First-principles data

1. isolated P⁰–Ba⁰ atom pair, lowest state identified, spin-unrestricted SCF: scalar-relativistic Hartree-Fock (remark: unlike r2SCAN's) net number of unpaired spins (0.25 Å apart) 5, net number of unpaired spins (0.3 Å apart) 1, net number of unpaired spins (0.35 Å apart) 3, net number of unpaired spins (0.4 Å apart) 3, net number of unpaired spins (0.6 Å apart) 3, net number of unpaired spins (1 Å apart) 1
2. isolated F⁰–K⁰ atom pair, lowest state identified, spin-unrestricted SCF: scalar-relativistic MP2 (remark: unlike r2SCAN's) net number of unpaired spins (0.4 Å apart) 2
3. an isolated pair of neutral Mg and Pd atoms, lowest electronic state found, spin-unrestricted: scalar-relativistic Hartree-Fock (remark: unlike r2SCAN's) net number of unpaired spins (0.6 Å apart) 4, net number of unpaired spins (1.1 Å apart) 2
4. isolated Li⁰–Cr⁰ atom pair, lowest state identified, spin-unrestricted SCF: scalar-relativistic LDA (remark: unlike r2SCAN's) net number of unpaired spins (0.3 Å apart) 3, net number of unpaired spins (1.2 Å apart) 3
5. isolated Be⁰–Xe⁰ atom pair, lowest state identified, spin-unrestricted SCF: scalar-relativistic PBE0 (remark: unlike r2SCAN's) net number of unpaired spins (0.45 Å apart) 0.00, net number of unpaired spins (1.1 Å apart) 0.00, net number of unpaired spins (1.6 Å apart) 0.00
6. isolated Ir⁰–Pb⁰ atom pair, lowest state identified, spin-unrestricted SCF: scalar-relativistic LDA (remark: unlike r2SCAN's) net number of unpaired spins (0.45 Å apart) 3
7. isolated Y⁰–Y⁰ atom pair, lowest state identified, spin-unrestricted SCF: scalar-relativistic MP2 (remark: unlike r2SCAN's) net number of unpaired spins (1.8 Å apart) 0.00, net number of unpaired spins (2.4 Å apart) 0.00
8. isolated Cu⁰–Cd⁰ atom pair, lowest state identified, spin-unrestricted SCF: scalar-relativistic r²SCAN net number of unpaired spins (1.3 Å apart) 1, net number of unpaired spins (1.4 Å apart) 1, net number of unpaired spins (1.5 Å apart) 1, net number of unpaired spins (1.6 Å apart) 1, net number of unpaired spins (1.8 Å apart) 1, net number of unpaired spins (2 Å apart) 1
9. isolated Li⁰–Ir⁰ atom pair, lowest state identified, spin-unrestricted SCF: scalar-relativistic MP2 (remark: unlike r2SCAN's) net number of unpaired spins (1.3 Å apart) 0.00
10. isolated Be⁰–Si⁰ atom pair, lowest state identified, spin-unrestricted SCF: scalar-relativistic r²SCAN net number of unpaired spins (0.25 Å apart) 0.00, net number of unpaired spins (0.3 Å apart) 2, net number of unpaired spins (0.35 Å apart) 2, net number of unpaired spins (0.4 Å apart) 2, net number of unpaired spins (0.45 Å apart) 2, net number of unpaired spins (0.5 Å apart) 2
11. an isolated pair of neutral Ca and W atoms, lowest electronic state found, spin-unrestricted: scalar-relativistic MP2 (remark: less sure, as one determinant describes the pair poorly; unlike r2SCAN's) net number of unpaired spins (2 Å apart) 2
12. an isolated pair of neutral Be and Cr atoms, lowest electronic state found, spin-unrestricted: scalar-relativistic r²SCAN (remark: spin-contaminated, so the true ground state's may differ) net number of unpaired spins (0.125 Å apart) 0.00, net number of unpaired spins (0.15 Å apart) 0.00, net number of unpaired spins (0.2 Å apart) 0.00, net number of unpaired spins (0.25 Å apart) 0.00, net number of unpaired spins (0.3 Å apart) 0.00, net number of unpaired spins (0.4 Å apart) 0.00
13. an isolated pair of neutral V and Ta atoms, lowest electronic state found, spin-unrestricted: scalar-relativistic r²SCAN net number of unpaired spins (0.3 Å apart) 2, net number of unpaired spins (0.35 Å apart) 2, net number of unpaired spins (0.4 Å apart) 0.00, net number of unpaired spins (0.45 Å apart) 0.00, net number of unpaired spins (0.5 Å apart) 0.00, net number of unpaired spins (0.6 Å apart) 0.00
14. isolated Mn⁰–Ge⁰ atom pair, lowest state identified, spin-unrestricted SCF: scalar-relativistic Hartree-Fock (remark: unlike r2SCAN's) net number of unpaired spins (1.1 Å apart) 3, net number of unpaired spins (1.2 Å apart) 5, net number of unpaired spins (1.3 Å apart) 5, net number of unpaired spins (1.5 Å apart) 5
15. an isolated pair of neutral K and Re atoms, lowest electronic state found, spin-unrestricted: scalar-relativistic PBE0 (remark: unlike r2SCAN's) net number of unpaired spins (1.5 Å apart) 2, net number of unpaired spins (1.6 Å apart) 2, net number of unpaired spins (1.8 Å apart) 2
16. an isolated pair of neutral Cl and Nb atoms, lowest electronic state found, spin-unrestricted: scalar-relativistic MP2 (remark: less sure, as one determinant describes the pair poorly; unlike r2SCAN's) net number of unpaired spins (1.6 Å apart) 2